{"formula": "Na2Fe2OS2", "sg": "I4/mmm", "xc": "r²SCAN", "formation energy per atom [eV/atom]": -1.10}